Computed values

| Compound | Symmetry | Case | Theory | Remark | Result |
|---|---|---|---|---|---|
| BaTaNbS6 | P3 | - | r2SCAN+rVV10 and r2SCAN | signs depend on the cell's orientation | piezoelectric strain coefficient (d11) -2.2 pC/N; piezoelectric strain coefficient (d14) -3.3 pC/N; piezoelectric strain coefficient (d15) 21.0 pC/N; piezoelectric strain coefficient (d22) -0.5 pC/N; piezoelectric strain coefficient (d31) -3.6 pC/N; piezoelectric strain coefficient (d33) -16.8 pC/N |
| Rb₂Al₂Sb₂O₇ | P3̄m1 | n-type conduction | HSE06 with spin–orbit coupling | - | highest power factor over relaxation time (300 K) 7.4 ×10¹⁰ W/(m K² s); highest power factor over relaxation time (600 K) 20 ×10¹⁰ W/(m K² s); highest power factor over relaxation time (900 K) 31 ×10¹⁰ W/(m K² s) |